Simulation summary

* perovskite rubidium copper trifluoride (space group I4/mcm, #140), (100) facet, slab thickness = 5.9 Å: r²SCAN DOS near EF (about ±0.2 eV) 0.220 states/eV per atom